First-principles data

1. the gas-phase dissociative electron attachment e⁻ + TiF(OH)2 → TiF(OH) + OH⁻: r2SCAN-D4//ωB97X-D3(BJ) (remark: not checked against measurements) Eth (thermochemical, 0 K) 3.54 eV